Simulation summary

Task: estimate the transition-state theory on r2SCAN+rVV10 (no better than guessing on published processes) result for the initial uptake of bis(cyclopentadienyl)dihydridomolybdenum after the inhibitor (dimethylamino)trimethylsilane (100 Pa; a layer with a one-molecule gap in each cell wherever it stays) on bare Mo(110) against amorphous Si₃N₄ having 4.3 NH₂ and 4.3 NH sites per nm² (gas-phase precursor at a pressure of 10 Pa) (remark: this method missed its lab check on sticking probabilities; first steps on ideal surfaces, not a film's selectivity; one patch of a glass that a learned potential made; the slab has a lower form; this approach missed its lab check on selectivity; uptake on Mo(110) may be too high).
Answer: log10 of the uptake selectivity for Mo(110) over Si₃N₄ (ratio of rates) at 150 °C 21.8, log10 of the uptake selectivity for Mo(110) over Si₃N₄ (ratio of rates) at 250 °C 18.7 and log10 of the uptake selectivity for Mo(110) over Si₃N₄ (ratio of rates) at 350 °C 16.6